Calculated properties

When Ba3In6Sn5 in Pmmn is calculated with r2SCAN, the Ba 5p PDOS per atom integrated over occupied states is 6.0, the centre of gravity of the occupied Ba 5p states with respect to the Fermi energy is -14.47 eV, the In 5s PDOS per atom integrated over occupied states is 1.3, the centre of gravity of the occupied In 5s states with respect to the Fermi energy is -5.48 eV, the In 5p PDOS per atom integrated over occupied states is 2.1 and the centre of gravity of the occupied In 5p states with respect to the Fermi energy is -3.42 eV.
When Fe5NiPt2 in Pbam is calculated with r2SCAN, the Fe 3d PDOS per atom integrated over occupied states is 6.6, the centre of gravity of the occupied Fe 3d states with respect to the Fermi energy is -2.97 eV, the Ni 3d PDOS per atom integrated over occupied states is 8.8, the centre of gravity of the occupied Ni 3d states with respect to the Fermi energy is -2.05 eV, the Pt 5d PDOS per atom integrated over occupied states is 9.1 and the centre of gravity of the occupied Pt 5d states with respect to the Fermi energy is -4.00 eV.
When CoRuScZr in P4mm is calculated with r2SCAN, the Ru 4d PDOS per atom integrated over occupied states is 7.5 and the centre of gravity of the occupied Ru 4d states with respect to the Fermi energy is -2.34 eV.
When C7H7IN2O3 in P-1 is calculated with r2SCAN+rVV10, the N 2p PDOS per atom integrated over occupied states is 2.9, the centre of gravity of the occupied N 2p states with respect to the top of the valence band is -6.92 eV, the I 5p PDOS per atom integrated over occupied states is 4.9 and the centre of gravity of the occupied I 5p states with respect to the top of the valence band is -2.32 eV.
When Co2Sc3Si3 in Cmcm is calculated with r2SCAN, the Sc 3d PDOS per atom integrated over occupied states is 1.9, the centre of gravity of the occupied Sc 3d states with respect to the Fermi energy is -2.11 eV, the Co 3d PDOS per atom integrated over occupied states is 8.0, the centre of gravity of the occupied Co 3d states with respect to the Fermi energy is -2.05 eV, the Si 3p PDOS per atom integrated over occupied states is 3.2 and the centre of gravity of the occupied Si 3p states with respect to the Fermi energy is -3.18 eV.
We ran r2SCAN+rVV10 on C7H10O6 in P21 and found that its C 2p PDOS per atom integrated over occupied states is 2.5, its centre of gravity of the occupied C 2p states with respect to the top of the valence band is -4.96 eV, its H 1s PDOS per atom integrated over occupied states is 0.6, its centre of gravity of the occupied H 1s states with respect to the top of the valence band is -4.90 eV, its O 2p PDOS per atom integrated over occupied states is 4.6 and its centre of gravity of the occupied O 2p states with respect to the top of the valence band is -3.46 eV.
We ran r2SCAN+U+rVV10 on Cl8NiTl2 in C2/m and found that its Tl 6s PDOS per atom integrated over occupied states is 1.0, its centre of gravity of the occupied Tl 6s states with respect to the top of the valence band is -5.72 eV, its Tl 6p PDOS per atom integrated over occupied states is 1.3, its Ni 3d PDOS per atom integrated over occupied states is 8.3, its centre of gravity of the occupied Ni 3d states with respect to the top of the valence band is -2.78 eV and its Cl 3p PDOS per atom integrated over occupied states is 5.4.
We ran r2SCAN on Cs2K2O6RbRe in C2/m and found that its Re 5d PDOS per atom integrated over occupied states is 3.8, its centre of gravity of the occupied Re 5d states with respect to the top of the valence band is -4.13 eV, its O 2p PDOS per atom integrated over occupied states is 5.0 and its centre of gravity of the occupied O 2p states with respect to the top of the valence band is -1.57 eV.
We ran r2SCAN+rVV10 on Cl8In2KTl in I-4 and found that its K 3p PDOS per atom integrated over occupied states is 6.0, its centre of gravity of the occupied K 3p states with respect to the top of the valence band is -11.47 eV, its Tl 6s PDOS per atom integrated over occupied states is 2.0, its centre of gravity of the occupied Tl 6s states with respect to the top of the valence band is -2.29 eV, its Tl 6p PDOS per atom integrated over occupied states is 0.7 and its In 5s PDOS per atom integrated over occupied states is 0.8.
When Ge2MgNi3 in P63/mmc is calculated with r2SCAN, the Ni 3d PDOS per atom integrated over occupied states is 9.0, the centre of gravity of the occupied Ni 3d states with respect to the Fermi energy is -2.32 eV, the Ge 4s PDOS per atom integrated over occupied states is 1.5, the centre of gravity of the occupied Ge 4s states with respect to the Fermi energy is -9.69 eV, the Ge 4p PDOS per atom integrated over occupied states is 3.3 and the centre of gravity of the occupied Ge 4p states with respect to the Fermi energy is -4.43 eV.
We ran r2SCAN on Ge3La5S in P63/mcm and found that its Ge 4p PDOS per atom integrated over occupied states is 3.0, its centre of gravity of the occupied Ge 4p states with respect to the Fermi energy is -1.53 eV, its S 3p PDOS per atom integrated over occupied states is 4.4 and its centre of gravity of the occupied S 3p states with respect to the Fermi energy is -4.36 eV.
When Pd2CuGa in I4/mmm is calculated with r2SCAN, the Ga 4p PDOS per atom integrated over occupied states is 2.2 and the centre of gravity of the occupied Ga 4p states with respect to the Fermi energy is -4.11 eV.
When F8HgLi2Na in P2/m is calculated with r2SCAN, the Hg 5d PDOS per atom integrated over occupied states is 9.2, the centre of gravity of the occupied Hg 5d states with respect to the top of the valence band is -5.48 eV, the F 2p PDOS per atom integrated over occupied states is 5.6 and the centre of gravity of the occupied F 2p states with respect to the top of the valence band is -1.80 eV.
We ran r2SCAN on BaIn4Rh in Pmma and found that its In 5p PDOS per atom integrated over occupied states is 2.1 and its centre of gravity of the occupied In 5p states with respect to the Fermi energy is -2.78 eV.
When B3H11LiN in Cc is calculated with r2SCAN+rVV10, the B 2p PDOS per atom integrated over occupied states is 2.6, the centre of gravity of the occupied B 2p states with respect to the top of the valence band is -1.92 eV, the N 2p PDOS per atom integrated over occupied states is 4.4, the centre of gravity of the occupied N 2p states with respect to the top of the valence band is -3.39 eV, the H 1s PDOS per atom integrated over occupied states is 0.8 and the centre of gravity of the occupied H 1s states with respect to the top of the valence band is -3.06 eV.
When Ba2CaPd4Sb3 in P-4m2 is calculated with r2SCAN+rVV10, the Sb 5p PDOS per atom integrated over occupied states is 4.0 and the centre of gravity of the occupied Sb 5p states with respect to the Fermi energy is -2.95 eV.
We ran r2SCAN on UCm2N4 in Pbam and found that its U 6d PDOS per atom integrated over occupied states is 1.9, its centre of gravity of the occupied U 6d states with respect to the top of the valence band is -3.07 eV, its U 5f PDOS per atom integrated over occupied states is 2.6, its centre of gravity of the occupied U 5f states with respect to the top of the valence band is -1.48 eV, its occupation number n_6d per Cm atom is 1.5 and its mean energy of filled Cm 6d states referenced to the top of the valence band is -2.55 eV.
We ran r2SCAN on Al4FeRu5 in P4/mmm and found that its Fe 3d PDOS per atom integrated over occupied states is 6.4, its centre of gravity of the occupied Fe 3d states with respect to the Fermi energy is -3.53 eV, its Ru 4d PDOS per atom integrated over occupied states is 7.6, its centre of gravity of the occupied Ru 4d states with respect to the Fermi energy is -2.30 eV, its Al 3p PDOS per atom integrated over occupied states is 2.0 and its centre of gravity of the occupied Al 3p states with respect to the Fermi energy is -3.72 eV.
We ran r2SCAN+rVV10 on C10H10N4O2S2 in P-1 and found that its C 2p PDOS per atom integrated over occupied states is 2.7, its centre of gravity of the occupied C 2p states with respect to the top of the valence band is -5.42 eV, its H 1s PDOS per atom integrated over occupied states is 0.6, its centre of gravity of the occupied H 1s states with respect to the top of the valence band is -6.13 eV, its O 2p PDOS per atom integrated over occupied states is 4.6 and its centre of gravity of the occupied O 2p states with respect to the top of the valence band is -4.79 eV.
We ran r2SCAN+rVV10 on Rb2CuHgCl5 in Cmc21 and found that its Cl 3p PDOS per atom integrated over occupied states is 5.7 and its centre of gravity of the occupied Cl 3p states with respect to the top of the valence band is -3.74 eV.
When La2MoO10Se2 in P-1 is calculated with r2SCAN, the Se 4p PDOS per atom integrated over occupied states is 2.1, the centre of gravity of the occupied Se 4p states with respect to the top of the valence band is -4.75 eV, the O 2p PDOS per atom integrated over occupied states is 4.8 and the centre of gravity of the occupied O 2p states with respect to the top of the valence band is -2.52 eV.
When Au2InMg in Pm is calculated with r2SCAN, the Au 5d PDOS per atom integrated over occupied states is 9.7, the centre of gravity of the occupied Au 5d states with respect to the Fermi energy is -5.00 eV, the In 5s PDOS per atom integrated over occupied states is 1.4, the centre of gravity of the occupied In 5s states with respect to the Fermi energy is -5.75 eV, the In 5p PDOS per atom integrated over occupied states is 2.5 and the centre of gravity of the occupied In 5p states with respect to the Fermi energy is -3.78 eV.
When Bi2Hf6Si in P-62m is calculated with r2SCAN, the Hf 5d PDOS per atom integrated over occupied states is 3.2, the centre of gravity of the occupied Hf 5d states with respect to the Fermi energy is -2.30 eV, the Si 3p PDOS per atom integrated over occupied states is 2.9, the centre of gravity of the occupied Si 3p states with respect to the Fermi energy is -3.80 eV, the Bi 6s PDOS per atom integrated over occupied states is 1.5 and the centre of gravity of the occupied Bi 6s states with respect to the Fermi energy is -12.48 eV.
We ran r2SCAN on CoCuPt2Ti2Zn2 in P-4m2 and found that its Cu 3d PDOS per atom integrated over occupied states is 9.7, its centre of gravity of the occupied Cu 3d states with respect to the Fermi energy is -3.30 eV, its Zn 3d PDOS per atom integrated over occupied states is 10 and its centre of gravity of the occupied Zn 3d states with respect to the Fermi energy is -7.40 eV.
When BaPd2Sn3 in C2/m is calculated with r2SCAN, the Ba 5p PDOS per atom integrated over occupied states is 6.0, the centre of gravity of the occupied Ba 5p states with respect to the Fermi energy is -13.67 eV, the Pd 4d PDOS per atom integrated over occupied states is 9.4, the centre of gravity of the occupied Pd 4d states with respect to the Fermi energy is -3.16 eV, the Sn 5s PDOS per atom integrated over occupied states is 1.5 and the centre of gravity of the occupied Sn 5s states with respect to the Fermi energy is -7.30 eV.
We ran r2SCAN on Mn5Ru3 in Pmmm and found that its Mn 3d PDOS per atom integrated over occupied states is 5.5, its centre of gravity of the occupied Mn 3d states with respect to the Fermi energy is -3.06 eV, its Ru 4d PDOS per atom integrated over occupied states is 7.5 and its centre of gravity of the occupied Ru 4d states with respect to the Fermi energy is -2.58 eV.
When Ag10Mg6Zn in P-31m is calculated with r2SCAN, the Ag 4d PDOS per atom integrated over occupied states is 9.9, the centre of gravity of the occupied Ag 4d states with respect to the Fermi energy is -5.16 eV, the Zn 3d PDOS per atom integrated over occupied states is 10 and the centre of gravity of the occupied Zn 3d states with respect to the Fermi energy is -7.40 eV.
We ran r2SCAN+U on Ba4NiO12Os2 in R-3m and found that its O 2p PDOS per atom integrated over occupied states is 5.0 and its centre of gravity of the occupied O 2p states with respect to the Fermi energy is -3.70 eV.
We ran r2SCAN+rVV10 on C6H4CuN4O2 in P21/c and found that its N 2p PDOS per atom integrated over occupied states is 3.3, its centre of gravity of the occupied N 2p states with respect to the top of the valence band is -5.11 eV, its H 1s PDOS per atom integrated over occupied states is 0.7 and its centre of gravity of the occupied H 1s states with respect to the top of the valence band is -6.37 eV.
When InPt4Sn3Y2 in P-4m2 is calculated with r2SCAN, the In 5p PDOS per atom integrated over occupied states is 2.2, the centre of gravity of the occupied In 5p states with respect to the Fermi energy is -3.64 eV, the Sn 5s PDOS per atom integrated over occupied states is 1.3, the centre of gravity of the occupied Sn 5s states with respect to the Fermi energy is -8.31 eV, the Sn 5p PDOS per atom integrated over occupied states is 2.8 and the centre of gravity of the occupied Sn 5p states with respect to the Fermi energy is -3.70 eV.
When V4MoMn5 in P4/mmm is calculated with r2SCAN, the V 3d PDOS per atom integrated over occupied states is 3.9, the centre of gravity of the occupied V 3d states with respect to the Fermi energy is -1.98 eV, the Mo 4d PDOS per atom integrated over occupied states is 5.4, the centre of gravity of the occupied Mo 4d states with respect to the Fermi energy is -2.53 eV, the Mn 3d PDOS per atom integrated over occupied states is 5.8 and the centre of gravity of the occupied Mn 3d states with respect to the Fermi energy is -2.47 eV.
When AsBa2Bi in Cmcm is calculated with r2SCAN+rVV10, the Ba 5p PDOS per atom integrated over occupied states is 6.0, the centre of gravity of the occupied Ba 5p states with respect to the Fermi energy is -14.08 eV, the Bi 6s PDOS per atom integrated over occupied states is 1.8, the centre of gravity of the occupied Bi 6s states with respect to the Fermi energy is -10.43 eV, the Bi 6p PDOS per atom integrated over occupied states is 4.3 and the centre of gravity of the occupied Bi 6p states with respect to the Fermi energy is -1.92 eV.